DFT results

Crystal; Symmetry; System; Theory; Remark; Result
Be-alloyed rock-salt MgO containing 4 Be in place of Mg per 16 formula units; -; (111) thin film with +1% in-plane biaxial strain, single quasirandom configuration, P1 space group; r2SCAN+rVV10; "not checked against measurements; for one orientation of the dopants"; "share of O in the valence band edge 0.97; share of O in the conduction band edge 0.51; share of Mg in the conduction band edge 0.34; share of Be in the conduction band edge 0.15"
wurtzite GaN; P63mc; interstitial Fe, in its lowest form at each charge; DD-r2SCAN; not checked against measurements; "lowest principal value of the elastic dipole (positive if it expands the crystal) (charge +3, Fermi level at the valence band top) 12.3 eV; middle principal value of the elastic dipole (positive if it expands the crystal) (charge +3, Fermi level at the valence band top) 22.3 eV; highest principal value of the elastic dipole (positive if it expands the crystal) (charge +3, Fermi level at the valence band top) 22.3 eV"